## aqueous [Ti(C3H4O3)(OH)2(H2O)2], distorted octahedral, singlet, ligand bound by 1 alcohol O and 1 carboxyl O; ligand, in any protonation state: L-lactate
B3LYP-D4/C-PCM with no outer waters results
bond length from Ti to the ligand's alcohol O: 1.832 Å
bond length r(Ti–O) to the ligand's carboxyl group: 2.049 Å
Ti–OH distance: 1.845 Å
shortest Ti–O(aqua) bond length: 2.178 Å
greatest titanium–oxygen bond length to an aqua ligand: 2.243 Å